First-principles data

When the reaction SiBr4* → SiBr3* + Br* on Mo(111) is calculated with optB88-vdW//rev-vdW-DF2 (remark: the same calculation in rev-vdW-DF2 missed its lab check; it probably has a faster way to split; no saddle, as the path falls straight to the products; a reactant or product has no intact minimum; further bonds break past the saddle), the Ea,app along the proposed path (gas-phase reactant as reference) is -0.74 eV.

We ran r2SCAN+rVV10 on substitutional niobium on the antimony site (NbSb) in BiSbTe3 [P2/m, monoclinic] (chemically ordered alloy) and found that its nearest-neighbor Nb-Te distance (charge state -1) is 2.86 Å and its Nb off-site displacement, q = -1 is 0.11 Å.

We ran optB88-vdW//rev-vdW-DF2 on BH(ads) on Rh(100) (cell cross-section 1.16 nm^2) and found that its E_form per adsorbate (mean, 0.9 nm⁻², reference states BH3(g), H2(g)) is -2.24 eV, its E_form per adsorbate (mean, 2.6 nm⁻², reference states BH3(g), H2(g)) is -2.20 eV, its E_form per adsorbate (mean, 5.2 nm⁻², reference states BH3(g), H2(g)) is -2.17 eV, its E_form per adsorbate (mean, 7.7 nm⁻², reference states BH3(g), H2(g)) is -2.12 eV, its E_form per adsorbate (mean, 10.3 nm⁻², reference states BH3(g), H2(g)) is -2.03 eV and its E_form per adsorbate (mean, 13.8 nm⁻², reference states BH3(g), H2(g)) is -1.95 eV.

When a SiH3Cl surface species on the silicon termination of C54-TiSi2(111) with CH3CH(CH3)O preadsorbed at an areal density of 4.4 nm⁻² (cell cross-section 1.36 nm^2) is calculated with rev-vdW-DF2 (remark: the surface itself rearranges; the layer rearranges into a lower form than its reference; an adsorbed state may be short-lived; the search may have missed a lower arrangement of the layer), the q_Bader(ads) is 0.00 e, the change in surface work function after adsorption is -0.04 eV and the largest harmonic frequency of the adsorbed species is 2198 cm^-1.

When beryllium diffusion via vacancies in CoSi2 [Fm-3m, cubic] (substituting for Si, as a complex with a vacant Si site) is calculated with DFT-r2SCAN (remark: not checked against measurements; an upper bound; activation energies built on it missed their lab check), the migration energy for three-dimensional diffusion is 1.69 eV and the highest saddle-point energy for solute jumps, relative to the most stable solute–vacancy pair is 0.89 eV.

We ran DFT-HSE06 on an iron–vacancy defect pair (FeGa–VN) in GaN (global-minimum configuration found for each charge state) (remark: not checked against measurements) and found that its P_min (q = +1, EF at VBM), lowest principal value of the elastic dipole tensor Pij (P > 0 for expansion) is -2.5 eV, its intermediate principal component of the defect elastic dipole in charge state +1, Fermi energy at the valence-band maximum, positive for a defect that expands the host is 0.2 eV and its maximum eigenvalue of the elastic dipole tensor Pij for q = +1 and EF = E_VBM (positive = expansive) is 0.9 eV.

When the reaction O-H* + O-AlBr2* → (O)2AlBr* + HBr (later ligand exchange; following O-H* + AlBr3 → O-AlBr2* + HBr; the grafted Al is bonded to one O and two OH of the surface) on hydroxylated α-Al2O3(0001) with 15.3 bridging OH/nm² (periodic surface cell, 1.37 nm²) is calculated with RPBE//r2SCAN+rVV10 (remark: not checked against measurements), the reaction energy ΔEr to the isolated products is 0.25 eV, the energy of reaction to the adsorbed products (desorption not included) is 0.16 eV and the desorption energy of the volatile product is 0.09 eV.

When an O atom (of a hydroxyl; neighbours Zn at 1.94 Å (which has 4 O), Zn at 2.08 Å (4 O), Zn at 2.20 Å (4 O); H at 0.968 Å; 0.97 Å from the defect) at interstitial H (charge +1; as a hydroxyl; nearest metals Zn at 2.3 Å, Zn at 2.4 Å, Zn at 2.4 Å, Zn at 2.6 Å and Ga at 3.6 Å) in amorphous gallium zinc oxide with an atomic Ga:Zn ratio of 1:1 (1 eV line broadening, absolute energy scale set by the measured peak of ZnO) is calculated with r2SCAN with a full core hole (remark: such values missed their lab check; a learned potential made the glass), the O K-edge absorption onset at a cross section of 0.25 Mb is 533.37 eV, the center of gravity of the O K-edge absorption from 528 to 548 eV is 539.16 eV, the O K-edge XAS peak position (1st of 2 peaks) is 535.9 eV and the O K-edge absorption peak energy (2nd of 2 peaks) is 541.2 eV.

When a silicon vacancy near the interface of SiO2 with the (001) surface of relaxed Si0.5Ge0.5 (3.3 Å into Si0.5Ge0.5 from interface 2, local environment 2 Ge + 2 Si) is calculated with DFT-HSE06 (remark: one site in one model; a nearby site is lower; a lower state of another sort isn't counted; includes a wider rearrangement of the stack; this method missed its lab check; includes rebonding), the optical (vertical) defect level for charge -1 → 0, referenced to the valence band edge of Si0.5Ge0.5 is 0.11 eV, the ionic relaxation energy in charge state 0 after a vertical transition from charge state -1 is 0.27 eV and the ΔQ (0/-1) is 22.4 amu^½ Å.

When substitutional silver on the molybdenum site (AgMo) in MoP [P-6m2, hexagonal] is calculated with optB86b-vdW on r2SCAN geometries (remark: not checked against measurements), the solution energy of Ag relative to bulk Ag and bulk Mo is 3.21 eV.

When migration of the phosphorus interstitial in VSi2 [P6222, hexagonal] (via a kick-out step in which P replaces a lattice Si atom) is calculated with PBEsol on rescaled r2SCAN geometries (remark: not checked against measurements; a lower path may have been missed), the activation barrier for 3D migration neglecting zero-point vibrational energy is 1.37 eV and the migration energy Em for three-dimensional diffusion including r2SCAN ZPE is 1.34 eV.

When interstitial Li at the perfect screw dislocation in Ge [Fd-3m, cubic] (Burgers vector 1/2⟨110⟩, line along ⟨110⟩, core structure: glide set, reconstructed with a double period, one defect per 16.1 Å of line) is calculated with dielectric-dependent r2SCAN hybrid on r2SCAN geometries (remark: the same calculation in r2SCAN missed its lab check in Si; the clean core has a lower form, which was corrected for; an electronic state is unsure), the Eb to the dislocation (q = +1, Eb > 0 attractive) is 0.42 eV.